formula, symmetry, case, functional, remark, result
monoclinic Y4PdNi(001) surface, C2/c, 10.2 Å thick layer, GAM, -, density of states N(E) averaged over approximately E_F ± 0.2 eV 1.295 states/eV per atom
SbVS4, P2/m, -, DFT (LDA), -, density of states N(E) averaged over approximately E_F ± 0.2 eV 0.399 states/eV per atom
Y3ScIn4, -, "(110) film, about 10 Å thick", GAM, -, density of states N(E) averaged over approximately E_F ± 0.2 eV 0.768 states/eV per atom
Zr3O, -, "slab model of the (10-10) surface, about 8 Å thick, with nitrogen in place of the outermost oxygen", DFT (r2SCAN), -, density of states N(E) averaged over approximately E_F ± 0.2 eV 0.717 states/eV per atom
LaIr4Ge6, -, "slab model of the (001) surface, ~9 Å thick, indexed on the ordered crystal's axes", DFT-PBEsol, -, density of states N(E) averaged over approximately E_F ± 0.2 eV 0.423 states/eV per atom
hexagonal Y3NiGa3Sn2(10-10) surface, P-62m, 18.7 Å thick layer, hybrid DFT (HSE06), -, density of states N(E) averaged over approximately E_F ± 0.2 eV 0.381 states/eV per atom
Sr2Ir, -, "slab model of the (110) surface, about 8 Å thick, with platinum in place of the outermost iridium", PBEsol+SOC, doubtful, density of states N(E) averaged over approximately E_F ± 0.2 eV 0.583 states/eV per atom
Y3FeAg, P21/m, "(010) surface, 5.7 Å film", DFT (r2SCAN), -, density of states N(E) averaged over approximately E_F ± 0.2 eV 0.883 states/eV per atom
tetragonal Sc3RhCo2(101) surface, P4/mmm, 8.9 Å thick layer, DFT (r2SCAN), doubtful, density of states N(E) averaged over approximately E_F ± 0.2 eV 0.422 states/eV per atom; DOS spin polarization near E_F 24.42 %
CuPtSb, F-43m, "(110) surface, 12.9 Å film", BLYP, -, density of states N(E) averaged over approximately E_F ± 0.2 eV 0.492 states/eV per atom
cubic CaMgYZn(110) surface, F-43m, 7.8 Å thick layer, MS1, -, density of states N(E) averaged over approximately E_F ± 0.2 eV 1.082 states/eV per atom
Co2NiCu3, P3m1, "(11-20) surface, 7.4 Å film", SCAN+rVV10, -, density of states N(E) averaged over approximately E_F ± 0.2 eV 0.540 states/eV per atom; DOS spin polarization near E_F -40.83 %; largest local spin magnetic moment μ_spin 2.057 Bohr magnetons
tetragonal Ir4Rh(110) surface, I4/m, 8.5 Å thick layer, hybrid DFT (HSE06), -, density of states N(E) averaged over approximately E_F ± 0.2 eV 0.971 states/eV per atom
Sr2CaAg3, P-3m1, "(10-10) surface, 13.9 Å film", DFT (LDA), -, density of states N(E) averaged over approximately E_F ± 0.2 eV 0.785 states/eV per atom
TaNbWMo, -, "slab model of the (110) surface, about 9 Å thick, with cobalt in place of the outermost molybdenum", hybrid DFT (HSE06), -, density of states N(E) averaged over approximately E_F ± 0.2 eV 0.689 states/eV per atom
cubic MgRhCuSn(110) surface, F-43m, 11.1 Å thick layer, r2SCAN+SOC, -, density of states N(E) averaged over approximately E_F ± 0.2 eV 0.403 states/eV per atom
VCo4Ga3, -, "slab model of the (100) surface, t_film ≈ 8 Å, surface ∥ parent {110}_cubic, outermost Co → Cu", DFT-PBEsol, -, density of states N(E) averaged over approximately E_F ± 0.2 eV 0.722 states/eV per atom; DOS spin polarization near E_F 14.79 %; largest local spin magnetic moment μ_spin 0.559 Bohr magnetons
orthorhombic Sc7Rh2Se2(010) surface, Imm2, 7.0 Å thick layer, vdW-DF3-opt2, -, density of states N(E) averaged over approximately E_F ± 0.2 eV 1.271 states/eV per atom
tetragonal BaPdGeSi2, I4mm, -, hybrid DFT (HSE06), -, density of states N(E) averaged over approximately E_F ± 0.2 eV 0.310 states/eV per atom
tetragonal AuCu2(110) surface, I4/mmm, 10.8 Å thick layer, DFT (r2SCAN), -, density of states N(E) averaged over approximately E_F ± 0.2 eV 0.316 states/eV per atom
hexagonal HfAgZn, P-62m, -, hybrid DFT (HSE06), -, density of states N(E) averaged over approximately E_F ± 0.2 eV 0.384 states/eV per atom
hexagonal LaPtPdIn, P63mc, -, DFT (r2SCAN), -, density of states N(E) averaged over approximately E_F ± 0.2 eV 0.508 states/eV per atom
monoclinic Au2CuSn3(100) surface, C2/m, 6.5 Å thick layer, DFT-PBEsol, -, density of states N(E) averaged over approximately E_F ± 0.2 eV 0.444 states/eV per atom
Hf3Zn2In, -, "slab model of the (101) surface, thickness ≈ 12 Å, indexed as {301} in the underlying tetragonal cell, Al substituted for the outermost Zn", HSEsol, -, density of states N(E) averaged over approximately E_F ± 0.2 eV 0.649 states/eV per atom
monoclinic Au8InSn2(001) surface, C2/m, 6.4 Å thick layer, vdW-DF, -, density of states N(E) averaged over approximately E_F ± 0.2 eV 0.389 states/eV per atom
orthorhombic Mo2Co3Si4(010) surface, Imm2, 17.3 Å thick layer, DFT (r2SCAN), -, density of states N(E) averaged over approximately E_F ± 0.2 eV 0.388 states/eV per atom
tetragonal La3GaO(110) surface, P4/mmm, 10.7 Å thick layer, DFT (r2SCAN), -, density of states N(E) averaged over approximately E_F ± 0.2 eV 0.871 states/eV per atom
CrPd2Au6, C2/m, "(010) surface, 7.9 Å film", TASK, not the ground state, density of states N(E) averaged over approximately E_F ± 0.2 eV 0.315 states/eV per atom; DOS spin polarization near E_F 29.75 %; largest local spin magnetic moment μ_spin 4.251 Bohr magnetons
tetragonal BaPdP, I41md, -, r2SCAN+SOC, -, density of states N(E) averaged over approximately E_F ± 0.2 eV 0.576 states/eV per atom
ScAg8Zn2, C2/m, "(110) surface, 7.9 Å film", optPBE-vdW, -, density of states N(E) averaged over approximately E_F ± 0.2 eV 0.462 states/eV per atom
hexagonal Sr2Au3Ga6(10-10) surface, P-62m, 20.3 Å thick layer, DFT (r2SCAN), -, density of states N(E) averaged over approximately E_F ± 0.2 eV 0.376 states/eV per atom
cubic HfPdAgIn, F-43m, -, MGGAC, -, density of states N(E) averaged over approximately E_F ± 0.2 eV 0.362 states/eV per atom; mean magnitude of the group velocity on the Fermi surface 5.430 10⁵ m/s